First-principles data

Compound; Space group; Case; Theory; Remark; Result; lab value
PtNi3Ge2Si2; Pm; -4.5% uniaxial strain along [001], other dimensions held; DFT-PBE; -; "D(E) averaged from about 0.2 eV below to about 0.2 eV above E_F 0.279 states/eV per atom; total energy per atom referenced to zero strain 20.03 meV/atom; σ (uniaxial, tension positive) -10.64 GPa"; -
rock-salt NaCl; Fm-3m; at 2 GPa; DFT-r2SCAN; -; "a-axis lattice constant 5.470 angstrom; density ρ 2.371 g cm⁻³; nearest-neighbor distance averaged over all atoms 2.735 angstrom; shortest Na nearest-neighbour distance 2.735 angstrom; distance from Na to its farthest first-shell neighbor 2.735 angstrom; ΔV/V_0 -6.089 %"; "NaCl (Fm-3m) at ambient pressure: a = 5.64 Å; NaCl (face-centred cubic, Fm-3m) at ambient pressure: density 2.16 g/cm³"
AlPO4; I-4; -; DFT-PBE; -; compression modulus 21 GPa; AlPO4 (berlinite, P3121): bulk modulus 29.3 GPa (298 K, adiabatic, constant electric field)
Ba2LiInO4; P4/mmm, tetragonal; -; DFT (LDA); doubtful: it includes the strain energy of another functional's geometry; formation enthalpy -2.51 eV atom⁻¹; -
ordered Ge0.25Si0.75; P3m1, trigonal; at 1.5 gigapascals; PET-MAD-S 1.6 (machine-learned potential); -; atomic volume 20.4 Å³ per atom; -
AlB3N4; Imm2, orthorhombic; at 3 gigapascals; GLLB-SC; -; electron band mass 0.69 m_e; -
VW2; Fmmm; -0.8% biaxial strain in the (001) plane; DFT-PBEsol; -; "D(E) averaged from about 0.2 eV below to about 0.2 eV above E_F 0.540 states/eV per atom; mean magnitude of the group velocity on the Fermi surface 6.500 10⁵ m/s; total energy per atom referenced to zero strain 2.840 meV/atom; ⟨σ_∥⟩ (tension positive) -3.950 GPa"; -
InAl5N3As3; P3m1, trigonal; at 8 gigapascals; PBE+D3(BJ); -; "a-axis lattice constant 3.042 angstrom; c-axis length 22.18 angstrom; density ρ 4.824 g cm⁻³; nearest-neighbor distance averaged over all atoms 2.045 angstrom; shortest Al nearest-neighbour distance 1.783 angstrom; distance from Al to its farthest first-shell neighbor 1.909 angstrom"; -